| Compound | Space group | System | Functional | Remark | Result |
|---|---|---|---|---|---|
| Mo-Al compound Mo3Al | Pm-3n | Ga_Al defect, rich limits from the elemental reference phases or the onset of spontaneous vacancy formation, neglecting secondary compound phases | RPBE on r2SCAN geometries | not checked against measurements | solution energy of Ga under Mo-rich conditions, relative to bulk Ga -0.60 eV; solution energy of Ga under Al-rich conditions, relative to bulk Ga 0.32 eV |
| amorphous-phase As2Se3 | - | one CO molecule, lowest-energy interstitial site of one cell, centre 2.7 Å from the nearest pristine host atom, shortest contact with the host C···As 2.76 Å | r2SCAN on r2SCAN+rVV10 geometries | not checked against measurements; a learned potential made the glass | dissolution energy (referenced to the free gas, negative if favorable) 0.15 eV |
| cobalt | P6_3/mmc | F trapped at a vacancy, FM, F coordinated by 9 Co, including the vacancy formation energy, relative to F2 gas | PBEsol on rescaled RPBE geometries | not checked against measurements | energy of solution ΔE_sol (ZPE not included) 0.93 eV; ZPE-corrected solution energy (ZPE from RPBE) 0.93 eV |
| niobium nitride | P-6m2 | Na_Nb defect, rich limits from the elemental reference phases or the onset of spontaneous vacancy formation, neglecting secondary compound phases | r²SCAN | not checked against measurements; a structure wasn't relaxed in its final electronic state | solution energy of Na under Nb-rich conditions, relative to bulk Na 3.62 eV; solution energy of Na under N-rich conditions, relative to bulk Na 0.97 eV |
| TiN | Fm-3m | Sb on N's site, rich limits set by the pure elements or spontaneous vacancies, ignoring other compounds | r²SCAN | not checked against measurements | solution energy of Sb under Ti-rich conditions, relative to bulk Sb 8.35 eV; solution energy of Sb under N-rich conditions, relative to bulk Sb 10.57 eV |
| an extra Hf atom in hydrogenated amorphous silicon nitride (SiN:H) with 20% H | - | charge 0, mean over cells' lowest sites | HSE06 on r2SCAN geometries | not checked against measurements; the glass is a bond-switching model; the glass settled further in some cells | E_sol (ref. free Hf atom) -6.78 eV |
| tantalum hemicarbide | P-3m1 | N trapped at a vacancy of Ta, N at Ta vacancy, 5 Ta and 1 C neighbours, host C displaced off lattice sites, vacancy formation included, N from NH3 releasing H2, elemental Ta reference | PBEsol on rescaled r2SCAN geometries | not checked against measurements | energy of solution ΔE_sol (ZPE not included) 4.10 eV; energy of dissolution (r2SCAN ZPVE included) 3.70 eV |
| dititanium nitride | P4_2/mnm | Re_Ti defect | PBEsol on r2SCAN geometries | not checked against measurements | defect formation energy of dissolved Re, chemical potentials fixed by bulk Re and bulk Ti 1.74 eV |
| cobalt disilicide | Fm-3m | Y_Co defect, rich limits from the elemental reference phases or the onset of spontaneous vacancy formation, neglecting secondary compound phases | r²SCAN | not checked against measurements | solution energy of Y under Co-rich conditions, relative to bulk Y 3.91 eV; solution energy of Y under Si-rich conditions, relative to bulk Y 2.68 eV |
| molybdenum monocarbide | P-6m2 | Ge_i defect | r²SCAN | not checked against measurements; it pushes an atom of C off its site | E_sol(Ge) vs. bulk Ge 7.19 eV |
| single interstitial Co atom in a-GeSe | - | defect charge 0, energetically preferred site of each cell, arithmetic mean over cells | HSE06 on r2SCAN geometries | not checked against measurements; a learned potential made the glass; an electronic state is unsure | E_sol (ref. free Co atom) -3.63 eV |
| iridium monosilicide | Pnma | Mo_Ir defect | r²SCAN | not checked against measurements | defect formation energy of dissolved Mo, chemical potentials fixed by bulk Mo and bulk Ir 1.44 eV |